Computed values

- AlAuNb₂ [I4/mmm, No. 139]: DFT-r2SCAN modulus of elasticity in shear 44.0 GPa, E-modulus 122 GPa, negative ratio of transverse to axial strain 0.38, density 10.1 g/cm3, bulk modulus (K) 174 GPa, universal anisotropy index (5G_V/G_R + K_V/K_R − 6) 20
- NaO₆RhSr₃ [R3̄c, No. 167]: DFT-r2SCAN Rh atomic magnetic moment μ(Rh) 0.92 μB
- BiGaZn [F4̄3m, No. 216]: DFT-r2SCAN plasma frequency 1.13 eV, √⟨v_F²⟩ 5.32 ×10⁵ m/s, ρλ 229 ×10⁻¹⁶ Ω m²
- MoRbS₄Tl [Cmcm, No. 63]: r2SCAN+SOC valence-band spin splitting Δ_v 0.00 meV, valence-band spin-splitting coefficient α 0.00 eV Å, spin-orbit-induced spin splitting in the conduction band 0.00 meV, conduction-band spin-splitting coefficient α 0.00 eV Å
- Ba2Cu2GaF12 [P-1]: DFT-r2SCAN V_zz at the Ba nucleus 1.91 ×10²¹ V/m², (V_xx − V_yy)/V_zz at the Ba site 0.72, modulus of the barium nuclear quadrupole coupling e²Qq/h 10.9 MHz, position of the highest-frequency peak in the barium NQR spectrum 5.91 MHz, V_zz at the Cu nucleus 7.56 ×10²¹ V/m², (V_xx − V_yy)/V_zz at the Cu site 0.18
- AgIrLa₂ [Pnma, No. 62]: DFT-r2SCAN density of states at the Fermi energy including spin-orbit interaction 0.77 per eV per atom
- AlSc₂Zn₅ [Amm2, No. 38]: DFT-r2SCAN modulus of elasticity in shear 27.1 GPa, E-modulus 73.7 GPa, negative ratio of transverse to axial strain 0.36, density 5.66 g/cm3, bulk modulus (K) 84.2 GPa, universal anisotropy index (5G_V/G_R + K_V/K_R − 6) 5.9
- BiCdPuO6 [P-31c]: r2SCAN+U magnitude of the spin contribution to the plutonium magnetic moment in the presence of SOC 1.17 μB
- TiFe4Au [F-43m]: DFT-r2SCAN bare Drude plasma energy 3.42 eV, lowest volume plasmon energy E_p 11.74 eV, LSPR quality factor −ε′/ε″ (λ = 633 nm) 0.22, α_s (opaque sample) 37 %, daylight transmission at 10 nm thickness 20 %, ⟨ε_2^inter⟩ (800–2500 nm) 58
- Sc2MnZn3 [P63/mmc]: DFT-r2SCAN magnetization M 0.5 μB per atom
- Eu6NpO12 [R-3]: DFT-r2SCAN m_e* in the ab plane 17 mₑ, c-axis electron effective mass 29 mₑ
- Mg₆ScY [P4/mmm, No. 123]: DFT-r2SCAN avg. Bader charge (Y) 0.87 e, avg. Bader charge (Sc) 0.75 e, avg. Bader charge (Mg) -0.27 e
- C₄CsKN₆ [C2/c, No. 15]: DFT-r2SCAN conduction-band effective mass 0.71 mₑ
- Fe₂GaSi [P4/mmm, No. 123]: DFT-r2SCAN DOS(E_F) 0.71 per eV per atom
- SrAg2F6 [P21/m]: DFT-HSE06 calculated band gap 2.9 eV
- F₆LiScV [P4₂nm, No. 102]: r2SCAN+U conduction-band effective mass 14.00 mₑ
- Mn₃Pd₂Pt₃ [Cmmm, No. 65]: DFT-r2SCAN mean Bader atomic volume of manganese 10.5 Å³, mean Bader atomic volume of palladium 16.0 Å³, mean Bader atomic volume of platinum 18.4 Å³
- Br₆Cs₂TlV [Fm3̄m, No. 225]: r2SCAN+U+rVV10 ΔE_f -1.5 eV/atom
- GaSc₆Te₅ [C2/m, No. 12]: r2SCAN+rVV10 stiffness coefficient c11 115 GPa, stiffness coefficient c12 37.0 GPa, stiffness coefficient c13 47.2 GPa, stiffness coefficient c22 117 GPa, stiffness coefficient c23 48.2 GPa, stiffness coefficient c33 105 GPa
- Rb2Pt3PuO12 [R-3m]: DFT-r2SCAN Pt atomic magnetic moment μ(Pt) 0.27 μB, Pu atomic magnetic moment μ(Pu) 1.21 μB
- sodium tetrachlorobismuthate (NaBiCl₄) [C2/c, No. 15]: r2SCAN+rVV10 mean Bader atomic volume of sodium 9.2 Å³, mean Bader atomic volume of bismuth 20.5 Å³, mean Bader atomic volume of chlorine 35.6 Å³
- Br₈CrCsPb₂ [P1̄, No. 2]: r2SCAN+U+rVV10 shifted to the HSE06 gap refractive index at 589 nm nearly normal to the ac plane 2.13, refractive index at 589 nm for light polarized almost perpendicular to the bc plane 2.17, refractive index (589 nm, 9° from c) 2.23
- In₃Mg₈ [C2/m, No. 12]: DFT-r2SCAN interband imaginary permittivity ε″ at 0.5 eV 124, interband imaginary permittivity ε″ at 0.75 eV 75, interband imaginary permittivity ε″ at 1 eV 56, interband imaginary permittivity ε″ at 1.25 eV 41, interband imaginary permittivity ε″ at 1.5 eV 39, interband imaginary permittivity ε″ at 2 eV 17
- As₆Ca₃Hf₂Y [C2/m, No. 12]: DFT-r2SCAN avg. Bader charge (Ca) 1.42 e, avg. Bader charge (Y) 1.81 e, avg. Bader charge (Hf) 1.89 e, avg. Bader charge (As) -1.64 e
- BaIr₂Zn [R3m, No. 160]: DFT-r2SCAN modulus of the zinc nuclear quadrupole coupling e²Qq/h 36.9 MHz, position of the highest-frequency peak in the zinc NQR spectrum 11.1 MHz
- CoMnP₂Zr [I4̄m2, No. 119]: DFT-r2SCAN ΔE_f -0.8 eV/atom
- FeMoNi₂ [I4/mmm, No. 139]: DFT-r2SCAN magnetization M 0.4 μB per atom
- BaO₁₄P₄Rh₂ [P1̄, No. 2]: r2SCAN shifted to the HSE06 gap direct optical absorption onset E_onset at 1 μm⁻¹ 3.86 eV, calculated absorption edge offset above E_g 0.10 eV, direct optical absorption onset E_onset at 10 μm⁻¹ 4.20 eV, direct contribution to the absorption coefficient at 589 nm 0.00 per μm, theoretical maximum power conversion efficiency of a 0.5 μm thick solar cell from direct absorption 0.1 %
- Mg₅Pt₆Zn [Cmmm, No. 65]: DFT-r2SCAN distance between the nearest magnesium and platinum atoms 2.69 Å, distance between the nearest platinum and zinc atoms 2.69 Å
- O₁₂Y₄Zr₃ [P1, No. 1]: r2SCAN shifted to the HSE06 gap refractive index in the long-wavelength limit 1.99, electronic dielectric constant 3.98, index of refraction n for 589 nm light 2.03, long-wavelength Δn 0.042, birefringence value (Δn) at λ = 589 nm 0.046, Abbe number 44
- EuGe₂O₇Sc [C2, No. 5]: DFT-r2SCAN modulus of the germanium nuclear quadrupole coupling e²Qq/h 30.5 MHz, position of the highest-frequency peak in the germanium NQR spectrum 5.03 MHz
- Cr₆GaGe [Pm3̄, No. 200]: DFT-r2SCAN stiffness coefficient c11 221 GPa, stiffness coefficient c12 15.2 GPa, stiffness coefficient c44 92.7 GPa